| Compound | Space group | Case | Functional | Result | experiment |
|---|---|---|---|---|---|
| NaGdCuGe24Si32P5 | P1 | - | r2SCAN | theoretical density 3.76 g/cc; energy of cohesion 4.19 eV atom⁻¹ | - |
| 2H-MoTe2 | - | - | r2SCAN | theoretical density 7.20 g/cc; energy relative to competing phases -68 meV per atom; energy of cohesion 3.69 eV atom⁻¹ | density 7.7 g/cm³, cohesive energy 4.05 eV per atom (heats of formation) |
| CaSi2S5 | I-42d | - | r2SCAN | theoretical density 2.34 g/cc; energy relative to competing phases 57 meV per atom; energy of cohesion 4.42 eV atom⁻¹ | - |
| Hf8In4N5 | R-3m | - | r2SCAN | theoretical density 11.94 g/cc; energy relative to competing phases 31 meV per atom; energy of cohesion 6.20 eV atom⁻¹; electronic DOS g(EF) 0.35 per eV per atom | - |
| Na3LiDy4Pd24O32 | Imm2 | - | HSE06 | theoretical density 8.39 g/cc; energy relative to competing phases 5 meV per atom | - |
| YCd2Ga | Pmma | - | r2SCAN | theoretical density 7.01 g/cc; energy of cohesion 2.61 eV atom⁻¹; electronic DOS g(EF) 0.45 per eV per atom | - |
| CsTi15O6N12 | P-31m | - | r2SCAN | theoretical density 4.71 g/cc; energy relative to competing phases 9 meV per atom; energy of cohesion 6.56 eV atom⁻¹; electronic DOS g(EF) 0.41 per eV per atom | - |
| filled skutterudite LaFe4P12 | - | - | r2SCAN | theoretical density 5.13 g/cc; energy relative to competing phases -2 meV per atom; energy of cohesion 4.28 eV atom⁻¹; electronic DOS g(EF) 0.41 per eV per atom | density 5.08 g/cm³ (X-ray density, X-ray diffraction) |
| KMoN2 | C2/c | - | r²SCAN+rVV10 | theoretical density 3.78 g/cc; energy relative to competing phases 68 meV per atom; energy of cohesion 4.67 eV atom⁻¹ | - |
| ScCuSn | F-43m | - | r2SCAN | theoretical density 6.34 g/cc; energy relative to competing phases -134 meV per atom; energy of cohesion 4.32 eV atom⁻¹; electronic DOS g(EF) 0.15 per eV per atom | - |
| Ba2TaSbP2 | Pnma | - | r²SCAN+rVV10 | theoretical density 5.61 g/cc; energy relative to competing phases 191 meV per atom; energy of cohesion 4.76 eV atom⁻¹ | - |
| ThBe13 | Fm-3c | - | r2SCAN | theoretical density 4.18 g/cc; energy relative to competing phases -118 meV per atom; energy of cohesion 4.12 eV atom⁻¹; electronic DOS g(EF) 0.17 per eV per atom | density 4.1 g/cm³ |
| HgTiTeO6 | Pna2_1 | - | r2SCAN | theoretical density 7.16 g/cc; energy relative to competing phases 0 meV per atom; energy of cohesion 4.38 eV atom⁻¹ | - |
| NaAl5ON5H | C2/m | - | r2SCAN | theoretical density 2.97 g/cc; energy of cohesion 5.25 eV atom⁻¹ | - |
| InAs3O6 | P2_1 | - | r2SCAN | theoretical density 4.04 g/cc; energy relative to competing phases 86 meV per atom; energy of cohesion 4.13 eV atom⁻¹ | - |
| HgAl4 | P2_1/m | - | r2SCAN | theoretical density 5.70 g/cc; energy of cohesion 2.93 eV atom⁻¹; electronic DOS g(EF) 0.35 per eV per atom | - |
| Os3Ge3As4 | R-3m | non-spin-polarized | r²SCAN+rVV10 | theoretical density 10.86 g/cc; energy of cohesion 5.05 eV atom⁻¹; electronic DOS g(EF) 0.264 per eV per atom | - |
| CaGd2ThS6 | Pmn21 | - | r2SCAN | theoretical density 5.70 g/cc; energy relative to competing phases 62 meV per atom; energy of cohesion 5.68 eV atom⁻¹ | - |
| Sc2Hg4Zn | P4/mmm | - | PBEsol | theoretical density 10.92 g/cc; energy relative to competing phases 110 meV per atom; electronic DOS g(EF) 0.70 per eV per atom | - |
| A-site-ordered perovskite CaCu3Ti4O12 | - | - | r²SCAN+U | theoretical density 5.04 g/cc; energy relative to competing phases 1 meV per atom | - |
| Cs2KCu44Ag6 | P-3 | - | r2SCAN | theoretical density 7.00 g/cc; energy relative to competing phases 39 meV per atom; energy of cohesion 3.56 eV atom⁻¹; electronic DOS g(EF) 0.32 per eV per atom | - |
| K3Cu3Mo2S7 | P2_1 | - | r2SCAN | theoretical density 3.11 g/cc; energy relative to competing phases 30 meV per atom; energy of cohesion 3.97 eV atom⁻¹ | - |
| CsHf2Ti4GaSi9Te2 | P-4m2 | - | r²SCAN+rVV10 | theoretical density 6.15 g/cc; energy of cohesion 5.16 eV atom⁻¹; electronic DOS g(EF) 0.19 per eV per atom | - |
| Ca4AgTe5 | I4/m | - | r2SCAN | theoretical density 4.81 g/cc; energy relative to competing phases 99 meV per atom; energy of cohesion 3.71 eV atom⁻¹; electronic DOS g(EF) 0.57 per eV per atom | - |
| Li6Ir7Te14 | P-3m1 | - | r²SCAN+D4 | theoretical density 8.99 g/cc; energy relative to competing phases 44 meV per atom; electronic DOS g(EF) 0.10 per eV per atom | - |
| CuIn5Se4S4 | F-43m | - | r²SCAN+rVV10 | theoretical density 5.44 g/cc; energy relative to competing phases 23 meV per atom; energy of cohesion 3.56 eV atom⁻¹ | - |
| Ti16N17 | P-6m2 | - | r²SCAN+rVV10 | theoretical density 5.34 g/cc; energy relative to competing phases 72 meV per atom; energy of cohesion 6.77 eV atom⁻¹; electronic DOS g(EF) 0.37 per eV per atom | - |
| KAl7Si2F30 | R-3m | - | r2SCAN | theoretical density 2.38 g/cc; energy relative to competing phases 31 meV per atom; energy of cohesion 5.24 eV atom⁻¹ | - |
| Ti2TaRe2Ag2 | I4/mmm | - | r2SCAN | theoretical density 12.77 g/cc; energy of cohesion 5.75 eV atom⁻¹; electronic DOS g(EF) 0.308 per eV per atom | - |
| BiSbS3 | R3m | - | r²SCAN+rVV10 | theoretical density 5.61 g/cc; energy relative to competing phases 60 meV per atom; energy of cohesion 3.24 eV atom⁻¹ | - |
| ThSb3N | P4/nmm | - | PBEsol | theoretical density 8.11 g/cc; energy relative to competing phases 61 meV per atom; electronic DOS g(EF) 0.33 per eV per atom | - |
| OsC2O2I2 | Cc | - | r²SCAN+rVV10 | theoretical density 5.37 g/cc; energy of cohesion 5.18 eV atom⁻¹ | - |